- VMo8 in I4/mmm: r²SCAN density of states within about 0.4 eV of the Fermi level 0.575 states/eV per atom
- ordered Zr0.5Ti0.5O2 (110) surface in I41md, #109, 9.4 Å thin film: r²SCAN electron affinity 4.33 eV
- NbVB in I4/mmm, #139: PET-OMat-S (machine-learned potential) elastic constant C44 152.0 GPa, Poisson's ratio (Hill average) 0.272, longitudinal speed of sound in a polycrystal 7.486 km/s, transverse speed of sound in a polycrystal 4.191 km/s, elastic Debye temperature 603.5 K
- CaGa3Al in I4mm, #107, Zn_Al, substitution level 1/9: GGA-PBEsol substitution energy -0.26 eV
- FeGeO3 clinopyroxene in C2/c, (001) surface, 7.5 Å film: r²SCAN+rVV10 (remark: doubtful: it includes the strain energy of another functional's geometry) surface energy 1.48 J/m²
- AlTe in C2/m, #12, free-standing 2D crystal, 2-layer slab: rev-vdW-DF2 cleavage energy 0.26 J/m²
- Mg2CuAs2O8 (001) surface in P-1, #2, 18.6 Å thin film: r²SCAN magnetic moment 0.08 μB per atom
- TiTaCu2Ge4 in P4mm, #99, neutral V_Ta, 32-atom supercell, elemental reference states: GGA-PBEsol formation energy 2.22 eV
- Sc5AgSe8 in I-4m2, #119, Lu_Sc (4-fold site), substitution level 1/10: GGA-PBEsol substitution energy -0.15 eV
- Ge8S3Se4Te in Pm, #6: r²SCAN+rVV10 computed widest gap near the Fermi level 1.028 eV, computed gap between filled and empty levels 1.028 eV
- hexagonal Laves phase MgIr2: HSE density of states within about 0.4 eV of the Fermi level 0.547 states/eV per atom
- Mg2Y3In (110) surface in P4/mmm, #123, 5.3 Å thin film: HSE (remark: doubtful: it includes the strain energy of another functional's geometry) surface energy 1.05 J/m²
- Au4Sn2Bi3 (010) surface in C2/m, #12, 8.4 Å thin film: HSE work function 4.40 eV
- Y6AsSb5 in C2/m: r²SCAN lattice constant a 7.533 Å, lattice constant b 13.03 Å, lattice constant c 7.529 Å
- FeAl3Si2 in Pbcn, #60: r²SCAN formation energy -0.15 eV per atom
- YAlCO (11-20) surface in P63mc, #186, 8.6 Å thin film: r²SCAN computed band gap 1.49 eV